{"formula": "perovskite SrTiO3 with 4 Ba for Sr in 8 formula units", "case": "one quasi-random cell, (111) film at -2% biaxial strain, space group Cc", "xc": "r²SCAN+rVV10", "remark": "not checked against measurements; for one orientation of the dopants", "E(strained) − E(stress-free) [meV per formula unit]": 54.7, "mean in-plane stress (positive for tension) [GPa]": -7.7}
{"formula": "RP-structured Sr4Ti3O10", "case": "(001) film clamped to the lattice of LaNiO3, space group Cmce", "xc": "r²SCAN+rVV10", "remark": "not checked against measurements; the Ruddlesden-Popper cell can't hold tilts that may lower it", "E(strained) − E(stress-free) [meV per formula unit]": 219.8, "mean in-plane stress (positive for tension) [GPa]": -7.4, "imposed biaxial strain (positive values are tensile) [%]": -2.25}